Computed values

Formula	Symmetry	Method	Result
NaTlRuCl6	No. 5	r2SCAN+rVV10	first-neighbor distance r(Ru–Cl) 2.31 angstrom; first-neighbor distance r(Na–Cl) 2.71 angstrom; first-neighbor distance r(Tl–Cl) 3.08 angstrom
Ca3LaIn4	No. 166	r²SCAN	first-neighbor distance r(Ca–In) 3.31 angstrom; first-neighbor distance r(La–In) 3.36 angstrom
Ta2GaSb3	P-4m2	r²SCAN	first-neighbor distance r(Ga–Sb) 2.72 angstrom; first-neighbor distance r(Ta–Ga) 2.86 angstrom; first-neighbor distance r(Ta–Sb) 2.86 angstrom
CaBi2SnO8	No. 65	r²SCAN	first-neighbor distance r(Sn–O) 2.04 angstrom; first-neighbor distance r(Bi–O) 2.06 angstrom; first-neighbor distance r(Ca–O) 2.27 angstrom
SrAu3Ga4	No. 123	r²SCAN	first-neighbor distance r(Au–Ga) 2.62 angstrom; first-neighbor distance r(Sr–Au) 3.40 angstrom
C5H8Cl3MnNO	No. 14	r2SCAN+rVV10	first-neighbor distance r(H–O) 0.98 angstrom; first-neighbor distance r(N–H) 1.03 angstrom; first-neighbor distance r(H–C) 1.08 angstrom; first-neighbor distance r(H–Cl) 2.18 angstrom; first-neighbor distance r(Mn–O) 2.21 angstrom; first-neighbor distance r(Mn–Cl) 2.48 angstrom
MnGaIrO6	No. 15	r2SCAN+U	first-neighbor distance r(Ir–O) 1.89 angstrom; first-neighbor distance r(Ga–O) 1.95 angstrom; first-neighbor distance r(Mn–O) 1.95 angstrom
Hf3AuN	No. 221	r²SCAN	first-neighbor distance r(Hf–N) 2.19 angstrom; first-neighbor distance r(Hf–Au) 3.10 angstrom
PdBr3	No. 15	r2SCAN+rVV10	first-neighbor distance r(Pd–Br) 2.46 angstrom
CsIn4Br5	No. 139	r2SCAN+rVV10	first-neighbor distance r(In–Br) 3.07 angstrom; first-neighbor distance r(Cs–Br) 3.36 angstrom
DyCoIn5	No. 123	r²SCAN	first-neighbor distance r(Co–In) 2.68 angstrom; first-neighbor distance r(Dy–In) 3.21 angstrom
Li2Ga3VO8	No. 1	r²SCAN	first-neighbor distance r(V–O) 1.71 angstrom; first-neighbor distance r(Ga–O) 1.78 angstrom; first-neighbor distance r(Li–O) 1.89 angstrom
Mg4CuGa	No. 15	r²SCAN	nearest-neighbour spacing d(Cu–Cu) 2.56 angstrom; first-neighbor distance r(Mg–Cu) 2.64 angstrom; first-neighbor distance r(Mg–Ga) 2.83 angstrom
RuSbAs	No. 31	r²SCAN	first-neighbor distance r(Ru–As) 2.48 angstrom; first-neighbor distance r(Ru–Sb) 2.62 angstrom
Sr8CaP6	No. 148	r2SCAN+rVV10	first-neighbor distance r(Sr–P) 2.99 angstrom; first-neighbor distance r(Ca–P) 3.24 angstrom
Sc2Pt9In	No. 123	r²SCAN	first-neighbor distance r(Sc–Pt) 2.79 angstrom; nearest-neighbour spacing d(Pt–Pt) 2.80 angstrom; first-neighbor distance r(Pt–In) 2.82 angstrom
CaPb2US6	No. 14	r2SCAN+rVV10	first-neighbor distance r(U–S) 2.55 angstrom; first-neighbor distance r(Ca–S) 2.77 angstrom; first-neighbor distance r(Pb–S) 2.82 angstrom
HfTaN3	No. 62	r²SCAN	first-neighbor distance r(Ta–N) 2.06 angstrom; first-neighbor distance r(Hf–N) 2.15 angstrom
Na2CoCl6	No. 14	r2SCAN+U	first-neighbor distance r(Co–Cl) 2.26 angstrom; first-neighbor distance r(Na–Cl) 2.81 angstrom
Ta6NbRu5	No. 71	r²SCAN	first-neighbor distance r(Ta–Ru) 2.69 angstrom; first-neighbor distance r(Ta–Nb) 2.74 angstrom
Hf2IrPd	No. 12	r²SCAN	first-neighbor distance r(Hf–Ir) 2.68 angstrom; first-neighbor distance r(Hf–Pd) 2.77 angstrom
CaSn5Br12	No. 12	r2SCAN+rVV10	first-neighbor distance r(Ca–Br) 2.90 angstrom; first-neighbor distance r(Sn–Br) 2.99 angstrom
antiperovskite Tb3AlC	-	r²SCAN	first-neighbor distance r(Tb–C) 2.45 angstrom; first-neighbor distance r(Tb–Al) 3.47 angstrom
Pd2Cu3	C2/m	r²SCAN	first-neighbor distance r(Pd–Cu) 2.57 angstrom